Calculated properties

amorphous Al₂O₃ film on amorphous InGaZn₄O₇, Al atom (bonded to 5 O at 1.75 to 2.08 Å; bonded to the added O; 2.1 Å into the amorphous Al2O3 from the interface) at interstitial O (charge -2; 0.3 Å into the amorphous Al2O3 from the interface) in a stack | r²SCAN ΔSCF on HSE06 geometries (remark: atoms' shifts narrowly missed their lab check; one small model of the interface; includes a wider rearrangement of the stack; atoms move off their sites; the frozen core made Al's shifts 12% off in test molecules) | core-level Al 2p binding-energy shift (relative to the same atom without the defect) -1.41 eV
magnesia (MgO), Ti-for-Mg substitution paired with a B-for-Mg substitution, charge -1, spin 1, about Cs symmetry, nucleus: O with 5 Mg at 1.96 to 2.06 Å, 4.79 Å from the atom with the most spin | r²SCAN on HSE06 geometries | quadrupole coupling eQVzz/h of ¹⁷O 1.37 MHz | net spin on the atom (in its Voronoi cell) 0.052 electrons
α-cristobalite SiO2(101) with 4.9 F per nm², C atom (in C2H6N; bonded to 3 H and N; one of 2 alike) of reacted Zr(NMe2)4 (split into C6H18FN3Zr (with F from the slab, on O and Si) and C2H6N (on Si)), coverage 0.61 per nm² | PBEsol ΔSCF on r²SCAN+rVV10 geometries (remark: its lab check passed, but had no case like this; other products may be lower) | core-level C 1s binding energy (from the vacuum level of the adsorbate-free surface, calibrated to one measured line) 291.70 eV
gas-phase reaction PtBr4 → PtBr3 + Br | CCSD(T)//PBE0-D3(BJ) (remark: not checked against measurements; a ground state's spin is unsure; the program warned about an electronic state) | bond dissociation enthalpy at 298 K 135.4 kJ/mol